Simulation summary

We ran r2SCAN ΔSCF on r2SCAN+rVV10 geometries on a surface Al atom (bonded to F and 2 O, and to C of the adsorbate; 1.1 Å below the adsorbate-free surface's top heavy atom) beside reacted CF2 (split into CF (on Al and O) and F (on Al)) on a-Al2O3 (7.2 F/nm²) (areal coverage of 0.90 per square nanometer) (remark: its lab check passed, but had no case like this; one small patch, and a learned potential made the glass; the surface is metastable, as it has a lower form; its calibration, in a metal, may not carry over; other products may be lower) and found that its core-level Al 2p3/2 binding energy (from the vacuum level of the adsorbate-free surface, calibrated to one measured line) is 80.57 eV.
When the Fe_i defect in WO3 [P21/c] is calculated with hybrid DFT (HSE06) (remark: a lower state may be missing; a less sure level; less sure for a partly filled d or f shell; an unsure finite-size correction; a charge may not be stable; the host's gap is unsure; this method missed its lab check), the transition level above valence band (+6/+4) is 0.43 eV and the transition level below conduction band (+6/+4) is 2.74 eV.
We ran rev-vdW-DF2 on r2SCAN+rVV10 geometries on the reaction Al-N + H2S → Al-SH + H-N of one molecule with one Al-N bond in amorphous AlN (at one 1.97 Å bond picked as typical, with the attacked Al bonded to 4 N, and the leaving N to 4 Al at angles of 89°, 107° and 112° to the bond) (remark: the same calculation in r2SCAN+rVV10 missed its lab check on reaction energies; a learned potential made the glass; other bonds change too; the search is unsure in glasses with a metal; the molecule falls apart with no barrier) and found that its reaction energy (from the free gas and the empty glass, negative if favourable) is 4.38 eV.
When the (N_C–O_C) defect complex in 4H-SiC (hh configuration (hexagonal C site + hexagonal C site), total magnetic moment 1 μB for q = +2 and 0 μB for q = +1, metastable configuration for q = +1) is calculated with DD-r2SCAN (remark: the pair isn't bound at some charges), the mass-weighted displacement ΔQ between the charge states (+2/+1) is 2.42 amu^½ Å and the largest displacement of an atom between the charge states (+2/+1) is 0.26 Å.
We ran PBEsol ΔSCF on r2SCAN+rVV10 geometries on a surface Al atom (bonded to 7 Al, and to F of the adsorbate; 0.1 Å above the adsorbate-free surface's top heavy atom) beside reacted ClF3 (split into Cl (on Al) and 3 × F (on Al)) on clean Al(111) (areal coverage of 0.91 per square nanometer) (remark: its lab check passed, but had no case like this; other products may be lower) and found that its core-level Al 2p3/2 binding energy (from the Fermi level, calibrated to one measured line) is 73.37 eV and its core-level Al 2p3/2 binding-energy shift (relative to the substrate's own line) is 0.73 eV.
When an O atom (bonded to 2 In and 2 Zn; 3.34 Å from the defect) at an O vacancy holding two H (charge 0; as two H on metals; the missing O was bonded to 2 In and 2 Zn; nearest metals In at 2.1 Å, Zn at 2.3 Å, In at 2.4 Å, Zn at 2.6 Å and Zn at 3.7 Å) in amorphous indium gallium zinc oxide with an atomic ratio of In:Ga:Zn = 5:1:3 is calculated with LAK on r2SCAN geometries (remark: such values missed their lab check; a learned potential made the glass), the quadrupole coupling C_Q of ¹⁷O is 2.60 MHz.
We ran r2SCAN+rVV10 on a rearranged form of bare monoclinic ZrO2(001), after replacing 2.8 O per nm² by 2 F each (1.07 nm² cell) and found that its shift of the vacuum level from the unmodified surface (against the potential deep in the slab) is 0.04 eV.
We ran LAK on r2SCAN geometries on a Ga atom (bonded to 4 O; 3.44 Å from the defect) at an O vacancy holding one H (charge +1; as H on metal; the missing O was bonded to 2 In and 2 Ga; nearest metals Ga at 1.8 Å, Ga at 2.1 Å, In at 2.5 Å, In at 2.6 Å and In at 3.6 Å) in amorphous indium gallium zinc oxide with an atomic ratio of In:Ga:Zn = 3:2:1 (remark: such values missed their lab check; a learned potential made the glass) and found that its quadrupole coupling C_Q of ⁷¹Ga is 17.5 MHz.
We ran ωB97M-V without VV10//ωB97X-D3(BJ) on gaseous VCl3(OtBu) (name: (tert-butoxo)trichlorovanadium) and found that its dipole moment is 4.31 D.
We ran r2SCAN + T-matrix and Boltzmann transport on the Al_i defect in zincblende GaSb (N_defect = 1e20 cm^-3, charge state +1, free-carrier scattering omitted) (remark: this method missed its lab check on dopants that give free carriers; the defect's scattering is probably a little low) and found that its lattice thermal conductivity at 200 K is 28.6 W/(m K), its lattice thermal conductivity at 400 K is 16.2 W/(m K) and its lattice thermal conductivity at 600 K is 11.2 W/(m K).
We ran r2SCAN+rVV10 on In/La co-doped zinc-blende AlN (4.17% In and 4.17% La, as fractions of cation sites) (cell and ions relaxed to zero stress, single Al44In2La2N48 SQS cell) (remark: not checked against measurements) and found that its energy relative to the wurtzite phase is 41.4 meV per formula unit.
When Y,P co-doped antipolar orthorhombic Pbca HfO2 with 6.25% Y and 6.25% P on the cation sites (cell and ions relaxed to zero stress, single Hf28Y2P2O64 SQS cell) is calculated with r2SCAN+rVV10, the effective coordination number of Y is 6.3, the mean bond length of Y is 2.263 Å, the effective coordination number of Hf is 6.5, the mean bond length of Hf is 2.124 Å, the effective coordination number of P is 4.0 and the mean bond length of P is 1.558 Å.
When an O vacancy with added 2 H near the interface of SiO2 on Si(001) (model 2) (at a depth of 0.8 Å in the Si from interface 1) is calculated with hybrid DFT (HSE06) (remark: one site in one model; this method missed its lab check), the isotropic Si-29 hyperfine coupling of the atom with the most spin (charge state +1) is -112.5 MHz.
We ran r2SCAN+rVV10 on the reaction N-Zr(C5H5)(NH2)(NMe2)* + NH3 → N-Zr(C5H5)(NH2)2* + HNMe2 (co-reactant's ligand exchange; following N-H* + ZrCp(NMe2)3 → N-Zr(C5H5)(NMe2)2* + HNMe2 and then N-Zr(C5H5)(NMe2)2* + NH3 → N-Zr(C5H5)(NH2)(NMe2)* + HNMe2; the grafted Zr is bonded to one NH of the surface) on β-Si3N4(0001) with 6.0 NH2 and 6.0 NH per nm² (1.50 nm² cell) and found that its H-N distance at the transition state (a bond that the reaction forms) is 1.27 Å, its Zr-N distance at the transition state (a bond that the reaction forms) is 2.37 Å, its N-H distance at the transition state (a bond that the reaction breaks) is 1.33 Å, its Zr-N distance at the transition state (a bond that the reaction breaks) is 2.28 Å and its lower bound on the transition state's imaginary frequency is 1190 cm-1.
We ran DD-r2SCAN on the (Mg_Hf–Y_Hf) defect complex in ferroelectric orthorhombic HfO2 (minimum-energy configuration at every charge state) (remark: the pair may not be bound; its two charges lie on unlike sites or axes; not checked against measurements) and found that its transition level above valence band (-1/-3) is 1.96 eV, its pressure coefficient of the transition level's height above the valence band (-1/-3) is 10 meV/GPa and its pressure coefficient of the transition level's depth below the conduction band (-1/-3) is 1 meV/GPa.
We ran r2SCAN ΔSCF on an O atom (of a hydroxyl; neighbours Ga at 2.03 Å (which has 5 O), Ga at 2.06 Å (5 O), In at 2.49 Å (5 O); H at 0.983 Å; 0.98 Å from the defect) at interstitial H (charge -1; as a hydroxyl; nearest metals Ga at 2.4 Å, Ga at 2.5 Å, Ga at 2.6 Å, Ga at 3.0 Å and In at 3.1 Å) in amorphous indium gallium zinc oxide with an atomic ratio of In:Ga:Zn = 1:4:1 (remark: a learned potential made the glass; metals trap two of the electrons, and in HSE06 such forms are almost never as stable as charge +1; without the cell's charged background, about 0.2 eV higher per unit of positive charge) and found that its core-level O 1s binding-energy shift (relative to its element's mean in the defect-free film) is 1.31 eV.
When a C atom (bonded to O and Co, and to Ir of the surface; one of 4 alike) of intact adsorbed dicobalt hexacarbonyl tert-butylacetylene on clean Ir(111) (areal coverage of 0.63 per square nanometer) is calculated with r2SCAN+rVV10 (remark: partly dissociated, with a bond stretched by over 18%; at best metastable, as a reacted form is lower), the bond length C-O is 1.18 Å, the bond length C-Co is 1.91 Å, the bond length C-Ir (to the surface) is 1.98 Å and the height above the adsorbate-free surface's top heavy atom is 2.0 Å.
When Cl substituting for N at the Σ5 (210)[001] symmetric tilt grain boundary in rock-salt TiN (one impurity atom per 0.80 nm²) is calculated with DFT (PBEsol) (remark: not checked against measurements), the Rice-Wang change in the work of separation per solute atom (negative if embrittling) (solute at its most stable site on either fracture surface) is -2.28 eV.
When an ordered monolayer of the thiol C7H8S (R-SH → RS* + ½ H2, R = benzyl) on clean Mo(110) (3.58 molecules/nm², 1 per cell) is calculated with rev-vdW-DF2 (remark: this kind of calculation missed its lab check; such changes were mostly too negative), the change in work function on coating is -1.56 eV.
We ran PBEsol on r2SCAN+rVV10 geometries on a free-standing (010) film of 6 cation layers cut from polar orthorhombic (Pca21) Hf0.5Zr0.5O2 (polar axis c, Hf and Zr in alternate planes, 2×1 cell, bare, doped with 1 Ge for Hf per 53 Å² cell, dopants in the outermost cation layer) (remark: the same calculation in r2SCAN+rVV10 missed its lab check) and found that its segregation energy from the film's middle (negative if favorable) is -0.601 eV per Ge.
When one impact of a neutral 25 eV F atom on (2×1)-reconstructed silicon (100) surface with one fluorine atom bonded to each dimer atom (normal-incidence trajectory, lateral offset 1.31 Å from Si (2.5 Å below top) and 0.63 Å from Si (3.9 Å below top), T = 0 K, depths from the top host atom (positive into the slab)) is calculated with r2SCAN molecular dynamics (remark: one trajectory, not a mean), the kinetic energy of the slab (at 542.8 fs) is 2.51 eV.
When the reaction Co(tmeda)* → Co* + tmeda* on Co/Si-terminated CoSi2(110) (tmeda: tetramethylethylenediamine) is calculated with harmonic transition-state theory on RPBE//rev-vdW-DF2 (remark: the saddle is mainly another motion than the bond's breaking), the log10 of the forward rate constant in s⁻¹ (200 °C) is 7.5, the log10 of the forward rate constant in s⁻¹ (300 °C) is 8.4, the log10 of the forward rate constant in s⁻¹ (400 °C) is 9.1 and the log10 of the backward rate constant in s⁻¹ (300 °C, per site at unit coverages) is 2.6.
We ran HISS on the C_O defect in A-La2O3 (total spin moment of 1 μB in the +1 charge state and 2 μB in the 0 charge state, with a metastable structure in the 0 charge state) (remark: one charge is never the lowest (negative U); such values missed their lab check) and found that its relaxation energy (charge +1, from the geometry of charge 0) is 1.23 eV, its Huang Rhys factor (charge +1, from the geometry of charge 0) is 50, its effective phonon energy (charge +1, along the +1/0 configuration coordinate) is 20 meV and its effective phonon energy (charge 0, along the +1/0 configuration coordinate) is 21 meV.
When the band of the bend of CH bonded to two C and Ta (mixed with the C-C stretch of CH bonded to two C and Ta; bend of CH bonded to two C and two Ta; the higher in wavenumber of 2 such; one mode per cell) at the reacting site after the step RuCp2 → Ru(C5H5)* + C5H5* on bare Ta(110) (1.2 nm² cell) is calculated with r2SCAN+rVV10 (remark: the product may have lower forms), the share of the named motion in the band is 47 %.
When a C atom (in a molecule with no bond to the surface; bonded to 3 H and N; one of 8 alike) of intact adsorbed Zr(NMe2)4 on α-cristobalite SiO2(101) with 4.9 single silanols per nm² (coverage 0.61 per nm²) is calculated with r2SCAN ΔSCF on r2SCAN+rVV10 geometries (remark: its lab check passed, but had no case like this; at best metastable, as a reacted form is lower), the core-level C 1s binding energy (from the vacuum level of the adsorbate-free surface, calibrated to one measured line) is 291.28 eV.
When a two-atom system of uncharged Hf and Tl in free space (lowest state found, E(AB) − E(A) − E(B)) is calculated with scalar-relativistic PBE0 (remark: not checked against measurements), the interaction energy (0.45 Å apart) is 7700.9 eV, the interaction energy (0.5 Å apart) is 5398.4 eV, the interaction energy (0.6 Å apart) is 2753.2 eV, the interaction energy (0.7 Å apart) is 1520.5 eV, the interaction energy (0.8 Å apart) is 878.5 eV and the interaction energy (0.9 Å apart) is 525.9 eV.
We ran CCSD(T)//ωB97X-D3(BJ) on gaseous Ta(NtBu)Br (name: bromo(tert-butylimido)tantalum) (remark: not checked against measurements) and found that its anion vertical detachment energy is 1.99 eV.
We ran DFT (r2SCAN) on the P_Zn defect in zincblende ZnSe [F-43m] (q = +1) and found that its displacement of P from the lattice site is 0.00 Å.
We ran DFT (r2SCAN) on an O atom (bonded to 2 In and 1 Zn; 3.83 Å from the defect) at interstitial H (charge -1; as H on metal; nearest metals In at 1.8 Å, Zn at 2.7 Å, In at 2.8 Å, Zn at 2.9 Å and Zn at 2.9 Å) in amorphous indium zinc oxide with an atomic In:Zn ratio of 1:5 (remark: such values missed their lab check; a learned potential made the glass; usually not the lowest form at this charge; includes a lasting rearrangement of the glass) and found that its quadrupole coupling C_Q of ¹⁷O is 4.66 MHz and its field-gradient asymmetry η is 0.55.
We ran r2SCAN-D4//ωB97X-D3(BJ) on gaseous SbH(iPr)2 (name: hydridodiisopropylantimony) (remark: not checked against measurements; the ion is at best metastable) and found that its adiabatic electron affinity is -0.48 eV and its anion vertical detachment energy is 0.46 eV.
We ran r2SCAN+rVV10//rev-vdW-DF2 on the dissociation of Rh(acac)3* into Rh(acac)2* and acac* on Rh(211) with 5.6 preadsorbed O atoms per nm² (1.78 nm² cell, acac: acetylacetonate) (remark: the same calculation in rev-vdW-DF2 missed its lab check on clean surfaces' barriers; DFT didn't follow the whole path; the slab's lower magnetic state isn't used; the clean surface's value is doubtful; it binds differently on the clean surface) and found that its energy of the transition state less that on the clean surface, both relative to the gas is 1.78 eV.
When an O atom (of a hydroxyl; neighbours Ga at 1.93 Å (which has 5 O), Ga at 1.94 Å (4 O); H at 0.970 Å; 0.97 Å from the defect) at interstitial H (charge +1; as a hydroxyl; nearest metals Ga at 2.5 Å, Ga at 2.5 Å, Zn at 2.9 Å, In at 3.0 Å and In at 3.9 Å) in amorphous indium gallium zinc oxide with an atomic ratio of In:Ga:Zn = 1:2:1 is calculated with LAK on r2SCAN geometries (remark: such values missed their lab check; a learned potential made the glass), the quadrupole coupling C_Q of ¹⁷O is 7.38 MHz and the field-gradient asymmetry η is 0.87.